Task: estimate the PET-MAD-S 1.6 (machine-learned potential) result for the (10-10) surface of 4H-SiC (P63mc) (10.7 Å film, hydrogen-capped).
Answer: excess energy per unit surface area vs. the bulk and free H$_2$ molecules 0.080 J m-2